MgO (magnesia), zinc on the magnesium site, charge +1, spin 1/2, about D2h symmetry, nucleus: O with 5 Mg at 2.09 to 2.11 Å and 1 Zn at 2.13 Å, 2.94 Å from the atom with the most spin, mean of 2 alike by r2SCAN on HSE06 geometries (remark: in a test radical the isotropic part was over 25% off the all-electron value) → a_iso(¹⁷O) 0.84 MHz, ¹⁷O anisotropic HFCC A_aniso (A∥ = A_iso + 2A_aniso) -3.69 MHz